WTe2, sheet, +0.8% biaxial strain in its plane by DFT (PBEsol) => ionization energy 4.78 eV
zirconium molybdate, two-dimensional structure, +2% equibiaxial in-plane strain by HSE06@PBE => ionization energy 9.90 eV
InGaS₂, two-dimensional structure by MS2 (remark: doubtful) => ionization energy 6.74 eV
MoW₂Te₆, two-dimensional structure by DFT (PBEsol) => ionization energy 4.81 eV
MoSeTe, two-dimensional structure by DFT (PBE) => ionization energy 4.96 eV
Zn₂PBr, two-dimensional structure, uniaxially strained by +1.5% along a shortest lattice vector, transverse dimensions unchanged by revPBE+SOC (remark: doubtful) => ionization energy 4.15 eV
SnSb₂S₂Te₂, two-dimensional structure, -0.5% equibiaxial in-plane strain by HSE06@PBE (remark: doubtful) => ionization energy 4.60 eV
SbGaSe₂Te, two-dimensional structure, +1% equibiaxial in-plane strain by DFT (PBEsol) (remark: doubtful) => ionization energy 4.49 eV